- Sr2Sn3O8 (space group P63mc): r²SCAN shifted to the HSE06 gap photon energy hν at the 1 per micron onset of direct absorption 4.17 eV, calculated absorption onset energy minus bandgap 0.52 eV, photon energy hν at the 10 per micron onset of direct absorption 5.27 eV, direct absorption coefficient at 589 nm 0.00 per μm, photovoltaic efficiency limit of a 0.5 μm film from direct optical transitions 0.0 %
- Rb2NaAsCl6 (space group I4/m): r²SCAN+rVV10 shifted to the HSE06 gap photon energy hν at the 1 per micron onset of direct absorption 4.25 eV, calculated absorption onset energy minus bandgap 0.19 eV, photon energy hν at the 10 per micron onset of direct absorption 4.31 eV, direct absorption coefficient at 589 nm 0.00 per μm, photovoltaic efficiency limit of a 0.5 μm film from direct optical transitions 0.0 %